Simulation summary

According to r2SCAN+rVV10, single Sr atom on free-standing monolayer 1H-WS$_{2}$ with a V_WS6 vacancy complex (one W and its six S neighbours missing) (at the transition state for passing through) has an atom-to-midplane distance of the sheet of 0.00 angstrom, a Bader effective charge of Sr, positive for electron loss of 1.29 e, a local magnetic moment on the Sr atom from Hirshfeld partitioning of 0.00 Bohr magnetons, a net magnetic moment (spin) of 0.0 Bohr magnetons, a shortest Sr–W distance d$_{min}$ of 3.18 angstrom and an energy penalty for distorting the sheet of 0.23 eV. According to r2SCAN+rVV10, one Na atom on free-standing pristine graphene, at 2% biaxial tension (at the transition state for passing through) has an atom-to-midplane distance of the sheet of 0.15 angstrom, a Bader effective charge of Na, positive for electron loss of 0.81 e, a local magnetic moment on the Na atom from Hirshfeld partitioning of 0.05 Bohr magnetons, a net magnetic moment (spin) of 1 Bohr magnetons, a shortest Na–C distance d$_{min}$ of 2.08 angstrom and an energy penalty for distorting the sheet of 13.39 eV. At the r2SCAN+rVV10 level, one Li atom on free-standing pristine graphene, at 2% biaxial tension (where it lands) (remark: this method missed its lab check) shows an atom-to-midplane distance of the sheet of 1.72 angstrom. According to r2SCAN+rVV10, an isolated Ag atom on suspended defect-free single-layer 2H-MoS$_{2}$, strained 2% biaxially in tension (at its deepest site) has an atom-to-midplane distance of the sheet of 3.45 angstrom, a Bader effective charge of Ag, positive for electron loss of 0.41 e, a local magnetic moment on the Ag atom from Hirshfeld partitioning of 0.24 Bohr magnetons, a net magnetic moment (spin) of 1 Bohr magnetons and a shortest Ag–S distance d$_{min}$ of 2.65 angstrom.